cesium bismuth selenide CsBi₃Se₅ (No. 62) by DFT-LDA → calculated smallest direct gap 0.99 eV
CdGe₂OS₆Sr₂ (No. 113) by rev-vdW-DF2 → calculated smallest direct gap 2.32 eV; vs experiment: band gap = 2.95 eV (tetragonal)
tetragonal Br₅CsPb₂ (No. 140) by r2SCANh → calculated smallest direct gap 4.28 eV
AsRb₃S₁₁Ta₂ (No. 9) by r2SCAN0 → calculated smallest direct gap 3.81 eV; vs experiment: optical gap = 2.21 eV (powder, electronic absorption spectroscopy)